Computed values

At the DFT (PBEsol) level, the (01-12) surface plane of ZnAl31As31Po [R3m] shows a surface energy of 0.78 J/m2.

According to r2SCAN+rVV10, Cu2HgSnTe2S2 [C2] has a formation energy of -0.26 eV/atom.

According to RPBE, the (010) surface of Pd3In2P [Cmcm] (remark: on (010), O next to In, H to P) has a barrier to splitting gaseous H2O in RPBE of 0.56 eV, a barrier to splitting adsorbed H2O in RPBE of 0.80 eV, a transition-state energy for splitting H2O in RPBE of 0.56 eV and an energy of H2O's fragments side by side in RPBE of -0.10 eV.

According to the study of doping limits (r2SCAN, against HSE06's band edges), Hf3TiB8O20 [P1] has a p-type doping limit above the valence-band top of 1.56 eV.

At the r2SCAN+U+rVV10 level, the (011) surface plane of alpha-Cu(NO3)2 (remark: may be polar) shows a surface energy of 0.37 J/m2.

According to DFT (r2SCAN), Ni3PdB2 [Fmm2] has a bulk modulus of 253 GPa.

At the r2SCAN+U level, YBiMg6O9 [P21/m] shows a computed least direct gap of 2.67 eV.

At the r2SCAN+rVV10 level, Ge5O8(OH)4 [P-1] shows a magnetic moment of 0.00 μB/atom.

According to a fit to the RPA's screening (on r2SCAN's bands), Cs2Cd3S4 [Ccce] has an inverse range of the screening of 1.22 Å⁻¹.

At the r2SCAN with the RPA's correction level, the neutral O vacancy (V_O) in MoTeO6 [R-3] shows an energy of a vacancy of O with the RPA's correction of 1.44 eV.

At the r2SCAN+U level, W(AsO3)(AsO4) [P3] shows a computed least direct gap of 3.03 eV.

According to DFT (r2SCAN), the (111) surface of Na2(NO2)(NO3) [C2] has a surface energy of 0.16 J/m2.

At the DFT (r2SCAN) level, BaPtSe3 [Pnma] shows a magnetic moment of 0.00 μB/atom.

According to DFT (r2SCAN), CsGaSe2-mC64 has a volume of 32.4 Å³/atom.

At the DFT (r2SCAN) level, Mg2BeZn3P4 [P-3m1] shows a bulk modulus of 83 GPa.

At the r2SCAN+rVV10 level, BiInS3 [Pnma] shows a density of 6.16 g/cm³, an energy above competing phases of 31 meV/atom and a cohesive energy of 3.48 eV/atom.

At the r2SCAN+rVV10 level, RbCu(OH)4 [Amm2] shows a shear modulus of 11 GPa and a Young's modulus of 31 GPa.

According to r2SCAN+rVV10, Cs4Li3SiSbAs2Te [P2/m] (NSP calculation) has a formation energy of -0.74 eV/atom.

According to DFT (r2SCAN), Y2O2(SO4) [C2/c] has a density of 4.79 g/cm³, an energy above competing phases of -56 meV/atom and a cohesive energy of 6.09 eV/atom.

At the DFT (r2SCAN) level, the neutral Se vacancy (V_Se) in BaCa11Si4Se10 [P2_1/m] (Se-rich chemical potentials) shows a formation energy of 4.47 eV.

According to DFT (r2SCAN), LaBeB5 [P4mm] has a formation energy of -0.43 eV/atom.

At the DFT (r2SCAN) level, Lu3O [P-3m1] shows a volume of 23.8 Å³/atom.

According to DFT (r2SCAN), Hf2As4O13 [P2_1] has a shear modulus of 31 GPa and a Young's modulus of 69 GPa.

At the DFT (r2SCAN) level, Cd4Ge3SiP8 [P-4] shows a shear modulus of 40 GPa and a Young's modulus of 101 GPa.

At the DFT (r2SCAN) level, Cu3Nb2O8 [P-1] shows a magnetic moment of 0.00 μB/atom.

At the r2SCAN, Reuss's bound at 300 K level, LuPuO4 [R-3m] shows a Reuss bulk modulus at 300 K by r2SCAN of 193.5 GPa.

At the DFT (r2SCAN) level, TiTa2 [P4_2/mnm] shows a density of 12.80 g/cm³, an energy above competing phases of 49 meV/atom, a cohesive energy of 6.82 eV/atom and a states at Fermi level of 1.06 per eV per atom.

At the hybrid DFT (HSE06) level, AgAu2In3O6 [C2/m] shows a computed band gap of 1.21 eV.

At the DFT (LDA) level, TlScHf2N2 [P6_3/mmc] shows a density of 12.16 g/cm³, an energy above competing phases of 14 meV/atom and a states at Fermi level of 0.37 per eV per atom.

According to DFT (r2SCAN), Ni48Ag13Ge18 [P-3] has a volume of 12.3 Å³/atom.

According to r2SCAN+rVV10, CuAu-ordered InAlAs2 [P-4m2] has a bulk modulus of 69 GPa.

In the lab, MoO3 (Pnma) shows a density of 4.71 g/cm³ (molybdite, 299 K, X-ray density) and a cohesive energy of 2136 kJ/mol (orthorhombic, atomization energy at 0 K). According to DFT (r2SCAN), alpha-MoO3 has a density of 4.60 g/cm³ and a cohesive energy of 5.58 eV/atom.